hybrid DFT (HSE06) run on m-HfO2, Re dopant on a Hf site, total magnetization (μB): 1 for q = -2, 0 for q = -3, metastable minimum for q = -2 (remark: one charge is never the lowest (negative U)) finished: configuration-coordinate difference ΔQ between the q = -2 and q = -3 equilibrium geometries = 2.30 amu^½ Å, maximum displacement of any atom between the q = -2 and q = -3 geometries = 0.12 Å
DFT (r2SCAN) run on alpha-quartz SiO2 [P3221], Ge on Si's site, net spin 0 μB at charge 0 and 1 μB at charge -1 (remark: the same atoms are lower as another defect) finished: configuration-coordinate difference ΔQ between the q = 0 and q = -1 equilibrium geometries = 5.44 amu^½ Å, maximum displacement of any atom between the q = 0 and q = -1 geometries = 0.74 Å
hybrid DFT (HSE06) run on 4H-SiC, Be dopant on a C site, at a cubic (k) C lattice site, total spin moment 2 μB in the 0 charge state and 1 μB in the -1 charge state (remark: the same atoms are lower as another defect; the spin is unsure) finished: configuration-coordinate difference ΔQ between the q = 0 and q = -1 equilibrium geometries = 1.00 amu^½ Å, maximum displacement of any atom between the q = 0 and q = -1 geometries = 0.09 Å
hybrid DFT (HSE06) run on diamond cubic Si [Fd-3m], Cl at a substitutional site, spin-polarized, total moment 1 μB at charge state +2 and 0 μB at charge state +1 (remark: the spin is unsure; may be a broken-symmetry spin state) finished: configuration-coordinate difference ΔQ between the q = +2 and q = +1 equilibrium geometries = 1.53 amu^½ Å, maximum displacement of any atom between the q = +2 and q = +1 geometries = 0.20 Å
HISS run on beta-Si3N4 [P63/m], interstitial N, net spin 1 μB at charge 0 and 0 μB at charge -1, in a metastable form at charge -1 finished: configuration-coordinate difference ΔQ between the q = 0 and q = -1 equilibrium geometries = 1.02 amu^½ Å, maximum displacement of any atom between the q = 0 and q = -1 geometries = 0.13 Å
hybrid DFT (HSE06) run on wurtzite GaN [P63mc], Ga vacancy next to a Mn dopant on a Ga site, spin-polarized, total moment 4 μB at charge state +1 and 5 μB at charge state 0 (remark: the spin is unsure) finished: configuration-coordinate difference ΔQ between the q = +1 and q = 0 equilibrium geometries = 1.33 amu^½ Å, maximum displacement of any atom between the q = +1 and q = 0 geometries = 0.13 Å